## BiKrF7 (space group P21/c)
r²SCAN+rVV10 results
⟨V_Bader⟩(Bi): 11.9 Å3
⟨V_Bader⟩(Kr): 22.8 Å3
⟨V_Bader⟩(F): 15.9 Å3

## Y2OsB6 (space group Pbam)
r2SCAN results
⟨V_Bader⟩(Y): 12.4 Å3
⟨V_Bader⟩(Os): 16.4 Å3
⟨V_Bader⟩(B): 9.2 Å3

## Y2Co3Al (space group P63/mmc)
r2SCAN results
⟨V_Bader⟩(Y): 15.2 Å3
⟨V_Bader⟩(Co): 18.1 Å3
⟨V_Bader⟩(Al): 16.0 Å3

## Zr2PtZn (space group P4/mmm)
r2SCAN results
⟨V_Bader⟩(Zr): 15.0 Å3
⟨V_Bader⟩(Pt): 24.7 Å3
⟨V_Bader⟩(Zn): 19.1 Å3

## NpGa2 (space group P6/mmm)
r2SCAN results
⟨V_Bader⟩(Np): 23.6 Å3
⟨V_Bader⟩(Ga): 20.8 Å3

## Zr3PdPt2ZnIn2 (space group Amm2)
r2SCAN results
⟨V_Bader⟩(Zr): 14.3 Å3
⟨V_Bader⟩(Pd): 20.5 Å3
⟨V_Bader⟩(Pt): 25.4 Å3
⟨V_Bader⟩(Zn): 14.8 Å3
⟨V_Bader⟩(In): 19.8 Å3

## NaAg5F8 (space group C2)
r2SCAN results
⟨V_Bader⟩(Na): 7.9 Å3
⟨V_Bader⟩(Ag): 16.0 Å3
⟨V_Bader⟩(F): 12.2 Å3

## NiPtSi2 (space group P4mm)
r2SCAN results
⟨V_Bader⟩(Ni): 11.9 Å3
⟨V_Bader⟩(Pt): 19.2 Å3
⟨V_Bader⟩(Si): 10.6 Å3

## Ba4As2ICl (space group P2/m)
r²SCAN+rVV10 results
⟨V_Bader⟩(Ba): 30.5 Å3
⟨V_Bader⟩(As): 47.5 Å3
⟨V_Bader⟩(I): 53.0 Å3
⟨V_Bader⟩(Cl): 41.1 Å3

## Cu4Au5In (space group P4/mmm)
r2SCAN results
⟨V_Bader⟩(Cu): 10.9 Å3
⟨V_Bader⟩(Au): 19.0 Å3
⟨V_Bader⟩(In): 16.6 Å3

## NaFeN (space group P21/c)
r2SCAN results
⟨V_Bader⟩(Na): 9.2 Å3
⟨V_Bader⟩(Fe): 16.1 Å3
⟨V_Bader⟩(N): 17.0 Å3

## Sc2FeIrGa4 (space group Amm2)
r2SCAN results
⟨V_Bader⟩(Sc): 11.4 Å3
⟨V_Bader⟩(Fe): 16.1 Å3
⟨V_Bader⟩(Ir): 23.8 Å3
⟨V_Bader⟩(Ga): 17.1 Å3

## Tl2InP2S7 (space group C2/m)
r²SCAN+rVV10 results
⟨V_Bader⟩(Tl): 29.8 Å3
⟨V_Bader⟩(In): 15.2 Å3
⟨V_Bader⟩(P): 10.6 Å3
⟨V_Bader⟩(S): 28.6 Å3

## YAgIn (space group P-62m)
r2SCAN results
⟨V_Bader⟩(Y): 16.9 Å3
⟨V_Bader⟩(Ag): 26.2 Å3
⟨V_Bader⟩(In): 26.3 Å3

## RbAgHCl3 (space group C2/m)
r²SCAN+rVV10 results
⟨V_Bader⟩(Rb): 28.1 Å3
⟨V_Bader⟩(Ag): 25.0 Å3
⟨V_Bader⟩(H): 3.4 Å3
⟨V_Bader⟩(Cl): 32.0 Å3

## WSe6ICl6 (space group P-1)
r²SCAN+U+rVV10 results
⟨V_Bader⟩(W): 11.6 Å3
⟨V_Bader⟩(Se): 27.2 Å3
⟨V_Bader⟩(I): 41.6 Å3
⟨V_Bader⟩(Cl): 28.7 Å3